Computed values

Compound & Symmetry & Functional & Remark & Result \\
\hline
lithium peroxide & P$\bar{6}$2m & DFT (r2SCAN) & signs depend on the cell's orientation & piezoelectric strain coefficient (d11) -1.7 pC/N \\
C4H4Li2O6 & C2221 & r²SCAN+rVV10 and r²SCAN & signs depend on the cell's orientation & piezoelectric strain coefficient (d14) 10.7 pC/N; piezoelectric strain coefficient (d25) -2.5 pC/N; piezoelectric strain coefficient (d36) -2.7 pC/N \\
Sr3O2(PO4) & Cmc21 & r²SCAN and HSE06 & signs depend on the cell's orientation & piezoelectric strain coefficient (d15) 2.2 pC/N; piezoelectric strain coefficient (d24) -5.8 pC/N; piezoelectric strain coefficient (d31) 0.8 pC/N; piezoelectric strain coefficient (d32) -4.0 pC/N; piezoelectric strain coefficient (d33) -3.3 pC/N \\
Y2Ag2Se3S & Cm & DFT (r2SCAN) & signs depend on the cell's orientation & piezoelectric strain coefficient (d11) 1.5 pC/N; piezoelectric strain coefficient (d12) -0.4 pC/N; piezoelectric strain coefficient (d13) -0.8 pC/N; piezoelectric strain coefficient (d15) -3.4 pC/N; piezoelectric strain coefficient (d24) 0.1 pC/N; piezoelectric strain coefficient (d26) -2.6 pC/N \\
InYS$_2$ & R3m & r²SCAN+rVV10 and r²SCAN & signs depend on the cell's orientation & piezoelectric strain coefficient (d15) 33.6 pC/N; piezoelectric strain coefficient (d22) -8.6 pC/N; piezoelectric strain coefficient (d31) 7.9 pC/N; piezoelectric strain coefficient (d33) 13.1 pC/N \\
CsCaN$_3$O$_6$ & R3 & DFT (r2SCAN) & signs depend on the cell's orientation & piezoelectric strain coefficient (d11) -2.0 pC/N; piezoelectric strain coefficient (d14) 0.0 pC/N; piezoelectric strain coefficient (d15) -2.2 pC/N; piezoelectric strain coefficient (d22) 0.8 pC/N; piezoelectric strain coefficient (d31) -0.7 pC/N; piezoelectric strain coefficient (d33) 1.0 pC/N \\
zinc orthotitanate & P4$_3$22 & DFT (r2SCAN) & signs depend on the cell's orientation & piezoelectric strain coefficient (d14) -0.3 pC/N \\
Sr3Ga3Ge2NbO14 & P321 & DFT (r2SCAN) & signs depend on the cell's orientation & piezoelectric strain coefficient (d11) -4.5 pC/N; piezoelectric strain coefficient (d14) -0.9 pC/N \\
CsIO3 & R3m & DFT (r2SCAN) & signs depend on the cell's orientation & piezoelectric strain coefficient (d15) -39.2 pC/N; piezoelectric strain coefficient (d22) 10.0 pC/N; piezoelectric strain coefficient (d31) -2.8 pC/N; piezoelectric strain coefficient (d33) -14.2 pC/N \\
TiGeTe$_4$ & Cmc2$_1$ & r²SCAN+rVV10 and r²SCAN & signs depend on the cell's orientation & piezoelectric strain coefficient (d15) 8.3 pC/N; piezoelectric strain coefficient (d24) 13.4 pC/N; piezoelectric strain coefficient (d31) -1.9 pC/N; piezoelectric strain coefficient (d32) 8.2 pC/N; piezoelectric strain coefficient (d33) 0.9 pC/N \\
InMg$_2$SbN$_4$ & Pmn2$_1$ & DFT (r2SCAN) & signs depend on the cell's orientation & piezoelectric strain coefficient (d15) 6.7 pC/N; piezoelectric strain coefficient (d24) 6.0 pC/N; piezoelectric strain coefficient (d31) 3.1 pC/N; piezoelectric strain coefficient (d32) 4.5 pC/N; piezoelectric strain coefficient (d33) -8.4 pC/N \\
FeY$_6$Si$_2$S$_{14}$ & P3 & r²SCAN and HSE06 & signs depend on the cell's orientation & piezoelectric strain coefficient (d11) -0.3 pC/N; piezoelectric strain coefficient (d14) 0.4 pC/N; piezoelectric strain coefficient (d15) 5.4 pC/N; piezoelectric strain coefficient (d22) -0.2 pC/N; piezoelectric strain coefficient (d31) 24.2 pC/N; piezoelectric strain coefficient (d33) -60.4 pC/N \\
NiP$_2$O$_7$ & P2$_1$ & r²SCAN+U & signs depend on the cell's orientation & piezoelectric strain coefficient (d34) 5.3 pC/N; piezoelectric strain coefficient (d36) 2.6 pC/N \\
ScYGe$_2$O$_7$ & C2 & DFT (r2SCAN) & signs depend on the cell's orientation & piezoelectric strain coefficient (d34) -52.0 pC/N; piezoelectric strain coefficient (d36) 37.7 pC/N \\
Sr2MgAsP & Cmc21 & r²SCAN+rVV10 and r²SCAN & signs depend on the cell's orientation & piezoelectric strain coefficient (d15) 0.3 pC/N; piezoelectric strain coefficient (d24) -13.2 pC/N; piezoelectric strain coefficient (d31) 1.5 pC/N; piezoelectric strain coefficient (d32) -8.2 pC/N; piezoelectric strain coefficient (d33) 7.4 pC/N \\
tetragonal Nd$_{2}$AlO$_{3}$N & #107 & DFT (r2SCAN) & signs depend on the cell's orientation & piezoelectric strain coefficient (d15) 4.9 pC/N; piezoelectric strain coefficient (d31) -3.3 pC/N; piezoelectric strain coefficient (d33) 9.3 pC/N \\
yttrium metaphosphate & Cc & DFT (r2SCAN) & signs depend on the cell's orientation & piezoelectric strain coefficient (d11) -0.7 pC/N; piezoelectric strain coefficient (d12) -2.2 pC/N; piezoelectric strain coefficient (d13) -1.3 pC/N; piezoelectric strain coefficient (d15) -1.5 pC/N; piezoelectric strain coefficient (d24) 4.7 pC/N; piezoelectric strain coefficient (d26) 1.1 pC/N \\
chalcopyrite MgGeSb$_2$ & - & r²SCAN+rVV10 and r²SCAN & signs depend on the cell's orientation & piezoelectric strain coefficient (d14) 1.7 pC/N; piezoelectric strain coefficient (d36) -0.9 pC/N \\
V$_3$TiO$_9$ & Cc & r²SCAN+U and HSE06 & signs depend on the cell's orientation & piezoelectric strain coefficient (d11) -3.9 pC/N; piezoelectric strain coefficient (d12) -1.1 pC/N; piezoelectric strain coefficient (d13) 1.7 pC/N; piezoelectric strain coefficient (d15) -3.6 pC/N; piezoelectric strain coefficient (d24) 0.9 pC/N; piezoelectric strain coefficient (d26) 2.8 pC/N \\
IrSi3As2 & P1 & DFT (r2SCAN) & signs depend on the cell's orientation & piezoelectric strain coefficient (d11) -0.6 pC/N; piezoelectric strain coefficient (d12) -0.3 pC/N; piezoelectric strain coefficient (d13) 0.3 pC/N; piezoelectric strain coefficient (d14) 0.5 pC/N; piezoelectric strain coefficient (d15) 0.0 pC/N; piezoelectric strain coefficient (d16) -0.5 pC/N \\
CaLaAlO4 & I4mm & DFT (r2SCAN) & signs depend on the cell's orientation & piezoelectric strain coefficient (d15) -3.1 pC/N; piezoelectric strain coefficient (d31) 7.7 pC/N; piezoelectric strain coefficient (d33) -19.4 pC/N \\
Cu2CdSiS4 & Pmn21 & DFT (r2SCAN) & signs depend on the cell's orientation & piezoelectric strain coefficient (d15) -6.1 pC/N; piezoelectric strain coefficient (d24) -4.8 pC/N; piezoelectric strain coefficient (d31) -2.0 pC/N; piezoelectric strain coefficient (d32) -2.4 pC/N; piezoelectric strain coefficient (d33) 3.9 pC/N \\
wurtz-stannite HgCu$_2$SiSe$_4$ & - & DFT (r2SCAN) & signs depend on the cell's orientation & piezoelectric strain coefficient (d15) -9.4 pC/N; piezoelectric strain coefficient (d24) -3.0 pC/N; piezoelectric strain coefficient (d31) -0.9 pC/N; piezoelectric strain coefficient (d32) -3.0 pC/N; piezoelectric strain coefficient (d33) 3.2 pC/N \\
Be(OH)2 & P212121 & DFT (r2SCAN) & signs depend on the cell's orientation & piezoelectric strain coefficient (d14) 6.5 pC/N; piezoelectric strain coefficient (d25) 4.2 pC/N; piezoelectric strain coefficient (d36) 13.2 pC/N \\
ZrZnSr$_2$S$_5$ & Cmc2$_1$ & DFT (r2SCAN) & signs depend on the cell's orientation & piezoelectric strain coefficient (d15) 1.9 pC/N; piezoelectric strain coefficient (d24) -2.2 pC/N; piezoelectric strain coefficient (d31) -0.6 pC/N; piezoelectric strain coefficient (d32) 0.3 pC/N; piezoelectric strain coefficient (d33) 6.5 pC/N \\
Hf$_3$O$_3$N$_2$ & Cm & DFT (r2SCAN) & signs depend on the cell's orientation & piezoelectric strain coefficient (d31) -0.3 pC/N; piezoelectric strain coefficient (d32) 0.0 pC/N; piezoelectric strain coefficient (d33) 1.8 pC/N; piezoelectric strain coefficient (d35) 2.8 pC/N \\
ordered CdGeAs$_{1.5}$P$_{0.5}$ & C2 & r²SCAN+rVV10 and r²SCAN & signs depend on the cell's orientation & piezoelectric strain coefficient (d14) 3.1 pC/N; piezoelectric strain coefficient (d16) -0.1 pC/N; piezoelectric strain coefficient (d21) 1.1 pC/N; piezoelectric strain coefficient (d22) 0.1 pC/N; piezoelectric strain coefficient (d23) -1.7 pC/N; piezoelectric strain coefficient (d25) -0.4 pC/N \\
KSr$_4$B$_3$O$_9$ & Ama2 & DFT (r2SCAN) & signs depend on the cell's orientation & piezoelectric strain coefficient (d15) 0.7 pC/N; piezoelectric strain coefficient (d24) -3.3 pC/N; piezoelectric strain coefficient (d31) -0.9 pC/N; piezoelectric strain coefficient (d32) 0.1 pC/N; piezoelectric strain coefficient (d33) 1.2 pC/N \\
NaSiBO$_4$ & P6$_3$ & DFT (r2SCAN) & signs depend on the cell's orientation & piezoelectric strain coefficient (d14) 1.2 pC/N; piezoelectric strain coefficient (d15) 1.2 pC/N; piezoelectric strain coefficient (d31) 0.6 pC/N; piezoelectric strain coefficient (d33) -3.0 pC/N \\
Al$_2$TeSe$_2$ & I4$_1$md & r²SCAN+rVV10 and r²SCAN & signs depend on the cell's orientation & piezoelectric strain coefficient (d15) -3.8 pC/N; piezoelectric strain coefficient (d31) -1.8 pC/N; piezoelectric strain coefficient (d33) 1.9 pC/N \\
Ca4Al3CrSiBO14 & P1 & r²SCAN+U and HSE06 & signs depend on the cell's orientation & piezoelectric strain coefficient (d21) 0.9 pC/N; piezoelectric strain coefficient (d22) -0.3 pC/N; piezoelectric strain coefficient (d23) 1.1 pC/N; piezoelectric strain coefficient (d24) 3.5 pC/N; piezoelectric strain coefficient (d25) 10.2 pC/N; piezoelectric strain coefficient (d26) -4.6 pC/N \\
Mg2MoO4(SeO3) & P21 & DFT (r2SCAN) & signs depend on the cell's orientation & piezoelectric strain coefficient (d34) 1.8 pC/N; piezoelectric strain coefficient (d36) -4.4 pC/N \\